Calculated properties

- Cd3Be3SSe5 (Cm): DFT-r2SCAN computed band gap E_g 2.03 eV
- Ca2MnS3 (C2/m), at 6 GPa: TASK largest on-site spin moment 4.480 Bohr magnetons
- Hf2TaPtS8 (P3m1): rVV10 electronic density of states near the Fermi level (within about 0.4 eV) 0.233 states/eV per atom, G_H 27.74 GPa, Hill-averaged Young's modulus 68.83 GPa, elastic constant C11 147.5 GPa, elastic constant C12 35.62 GPa, elastic constant C13 15.36 GPa
- La3ScPt4 (P4/mmm): mBEEF (remark: doubtful) electronic density of states near the Fermi level (within about 0.2 eV) 0.619 states/eV per atom